DFT results

formula & symmetry & functional & result \\
\hline
trigonal intermetallic CoAgCu$_{2}$Al$_{6}$ & P3m1 & DFT (LDA) & enthalpy of formation -0.30 eV per atom \\
monoclinic Sn₄SSeTe₂ & C2/m & DFT-PBEsol & enthalpy of formation -0.35 eV per atom \\
rhombohedral InGeTe$_{3}$ & R-3 & TM & average electron effective mass 0.11 m_e \\
tetragonal gold mercury indium selenide Au$_{3}$Hg$_{2}$In$_{3}$Se$_{8}$ & P-4 & DFT (LDA) & atomic volume 27.6 Å^3/atom \\